Computed values

bare (0001) face of ruthenium, reaction Ru(tmm)(CO)3 → Ru(tmm)(CO)2* + CO* (Ru(tmm)(CO)3 = tricarbonyl(trimethylenemethane)ruthenium) at a full inhibitor layer of ethanethiol (bound by EtSH → C2H5S* + ½ H2; 6.3 per nm²), supercell area of 1.57 nm² by rev-vdW-DF2//r2SCAN+rVV10 (remark: not checked against measurements; a spectator ligand has slipped on or left its metal; the inhibitors move aside, over an unknown barrier) -> energy of the adsorbed products relative to the separated reactants 2.41 eV
NiSi thermal ALD on Ni/Si-terminated NiSi(111) using CpNi(NO) followed by Si₂H₆, doses: 10 Pa for 2 s then 100 Pa for 10 s, with 5 s purges by a mean-field microkinetic model on RPBE//rev-vdW-DF2 (worse than guessing on published processes) (remark: this model missed its lab check; the model has no sink for the precursor's carbon, so any that stays limits growth; saturation is unsure, as dense layers rebuild the surface; no growth of NiSi, with solid SiO2 favoured; that may be false, as this functional puts deposition too far uphill) -> net Ni loading per cycle at T = 400 °C 0.00 atoms/nm², net Si loading per cycle at T = 400 °C 0.00 atoms/nm²
ZrO₂ on SiO₂/Si(001), Si atom (bonded to 4 Si at 2.32 to 2.38 Å; 1.8 Å into the Si from the Si/SiO2 interface at the channel's lower face) in a stack by HSE06 ΔSCF (remark: atoms' shifts narrowly missed their lab check; one small model of the interface; the frozen core made Si's shifts 12% too large in test molecules) -> Si 2p core-electron binding energy shift (ΔCEBE), with the average inside the silicon set to zero -0.17 eV
InGaZnO₄ (amorphous, low density, 5.53 g/cm³), Zn atom (bonded to 5 O at 1.99 to 2.32 Å), undefected host, quenched structure no. 1 by r2SCAN meta-GGA (remark: such values missed their lab check; a learned potential made the glass) -> zinc-67 quadrupolar coupling C_Q 28.1 MHz, electric field gradient asymmetry parameter 0.03
wurtzite CoO(0001) with 5.7 bridging OH per nm² (a model of native cobalt oxide), tetrakis(dimethylamido)molybdenum adsorbed, supercell area of 1.40 nm² by transition-state theory on rev-vdW-DF2//r2SCAN+rVV10 (remark: not checked against measurements; an electron probably moves on adsorption; includes a rearrangement of the surface; its electronic state is in doubt; this method nearly closes the oxide's gap) -> Arrhenius Ea for molecular desorption at 250 °C 1.98 eV, log10 of the molecular desorption rate constant in s⁻¹ at 150 °C -2.7, log10 of the molecular desorption rate constant in s⁻¹ at 250 °C 1.9, log10 of the molecular desorption rate constant in s⁻¹ at 350 °C 4.9, log10 of the molecular desorption rate constant in s⁻¹ at 450 °C 7.1
Ge–H bond cleavage in Ge(OH)₃-H by H2O in aqueous solution, associative pathway in pure water, 3 extra explicit H2O by r2SCAN-D4/SMD//B3LYP-D4 (remark: this method missed its lab check) -> ΔG(separated reactants → reactant complex) at 25 °C 7.9 kJ/mol, Gibbs free energy of the intermediate (adduct) relative to the separated reactants at 25 °C 62.5 kJ/mol, ΔG‡ of TS2 (Ge–H scission with H transfer, 25 °C) measured from the separated reactants 116.0 kJ/mol, product-complex free energy at 25 °C, referenced to the free reactants -5.9 kJ/mol
B3-type Al₀.₇₅Sc₀.₂₅N with La at 8.33% cation-site occupancy, cell and ions relaxed to zero stress, single Al₃₂Sc₁₂La₄N₄₈ SQS cell by DFT (PBEsol) (remark: not checked against measurements) -> lattice constant a 4.584 Å
clean RuAl(110), C atom (bonded to 3 H and N) of intact adsorbed HNEtMe, θ = 1.00 nm⁻² by PBEsol ΔSCF on r2SCAN+rVV10 geometries (remark: not checked against measurements) -> core-level C 1s binding-energy shift (relative to C bonded to 3 H and N in gaseous HNEtMe, after adding the adsorbate-free surface's work function) -0.82 eV
free pair of neutral rhodium and tellurium atoms, lowest state found, E(AB) − E(A) − E(B) by scalar-relativistic PBE0 (remark: not checked against measurements) -> V(r = 0.35 Å) 8872.4 eV, V(r = 0.4 Å) 6124.2 eV, V(r = 0.45 Å) 4426.6 eV, V(r = 0.5 Å) 3295.8 eV, V(r = 0.6 Å) 1878.2 eV, V(r = 0.7 Å) 1079.7 eV
Nb at the Σ13 (431)[-111] STGB in bcc Mo, on a Mo site at a distance of 1.7 Å from the grain boundary plane, 1 solute atom per 1.01 nm² of boundary by r2SCAN meta-GGA (remark: this method missed its lab check) -> solute segregation energy, referenced to a substitutional site in bulk Mo (negative values favour segregation) 0.09 eV
HfO₂ on SiO₂/Si(001), Si atom (bonded to 3 O at 1.63 to 1.65 Å and 1 Si at 2.47 Å; 1.4 Å from the defect's centre; 2.2 Å into the amorphous SiO2 from the Si/SiO2 interface at the channel's lower face) at an O vacancy (charge 0; 0.9 Å into the amorphous SiO2 from the Si/SiO2 interface at the channel's lower face) in a stack by HSE06 ΔSCF (remark: atoms' shifts narrowly missed their lab check; one small model of the interface; the frozen core made Si's shifts 12% too large in test molecules; includes this model's interface dipole) -> BE(Si 2p) − mean BE(Si 2p inside defect-free Si) 3.00 eV
beta-Ga₂O₃, gold substituting for gallium, global-minimum configuration found for each charge state by DD-r2SCAN (remark: not checked against measurements) -> lowest eigenvalue of the elastic dipole tensor in charge state 0 (positive for lattice expansion) 6.0 eV, P2 (q = 0), elastic dipole tensor eigenvalue with P1 ≤ P2 ≤ P3 (positive for expansion) 8.0 eV, elastic dipole tensor, max. principal value (q = 0, > 0 for expansion) 19.4 eV
reaction C₂N₂(g) + e⁻ → N⁺(g) + NCC⁻(g) + e⁻, parent molecule: cyanogen by PBE0-D3(BJ)//ωB97X-D3(BJ) (remark: not checked against measurements) -> thermochemical onset at 0 K 20.34 eV
As-doped Si (Fd-3m, 7.7×10²⁰ cm⁻³, 1.56 at.% substitutional As), periodic dopants in the neutral charge state, lattice vectors of the r2SCAN-relaxed undoped host, spin-orbit effects omitted by HSE06 on r2SCAN geometries (remark: not checked against measurements) -> ratio of doped to pristine band group velocity at the Fermi level, with supercell folding corrected for 0.99, spectral weight retained by the unfolded band at EF 81 %, relative As weight in the band's Fermi-surface states 5.8 %, projection of the pristine host band onto the atom the dopant replaces, at the Fermi surface 1.6 %
one Pt atom on defect-free freestanding single-layer 1H-NbS₂, at its adsorption site by rev-vdW-DF2 -> net atomic charge of Pt from Bader analysis 0.14 e, local magnetic moment on the Pt atom from Hirshfeld partitioning 0.00 μ_B, total magnetic moment 0 μ_B, d_min(Pt–S) 2.33 Å, d_min(Pt–Nb) 2.77 Å
the aqueous equilibrium [AsO2(HO2)(OH)]⁻ ⇌ [AsO3(HO2)]²⁻ + H⁺, ligand, in any protonation state: peroxide by ωB97M-V/SMD//B3LYP-D4 with 12 explicit outer waters plus a DLPNO-CCSD(T) correction found without them (remark: the same calculation in ωB97M-V/SMD missed its lab check; the method's mean absolute error on like measurements is 1.9 log units) -> dissociation constant (pKa, 25 °C) 7.8